Simulation summary

Mg4In8SbAs3 (Cm) by WC (remark: doubtful: the cell and its end members may not have kept one structure) => ΔE_mix vs. Cm MgIn2Sb and Cm MgIn2As 4.218 meV/atom
Mg4In8Sb3As (Cm) by WC (remark: doubtful: the cell and its end members may not have kept one structure) => ΔE_mix vs. Cm MgIn2Sb and Cm MgIn2As 3.670 meV/atom